[WC] Hf3NbC2Si2 in P-6m2 (remark: doubtful: it includes the strain energy of another functional's geometry): ΔE vs. P3m1 order = -1.252 meV per atom
[HSE] Hf3ScC2Te2 in #187 (remark: doubtful: it includes the strain energy of another functional's geometry): ΔE vs. P3m1 order = -0.677 meV per atom
[vdW-DF3-opt1] Bi2TiHf3As2 in #164, P-3m1 order with 50% unlike pairs (remark: doubtful: it includes the strain energy of another functional's geometry): ΔE vs. P3m1 order = 0.104 meV per atom
[PBE0] CdHgMg2Se4 in #157 (remark: doubtful: it includes the strain energy of another functional's geometry): ΔE vs. P3m1 order = 0.229 meV per atom
[r2SCAN+D3(BJ)] WSSe in #164: ΔE vs. P3m1 order = -0.255 meV per atom
[BEEF-vdW] In2ZrHf3C2 in #164, P-3m1 order with 17% unlike pairs (remark: doubtful: it includes the strain energy of another functional's geometry): ΔE vs. P3m1 order = 0.014 meV per atom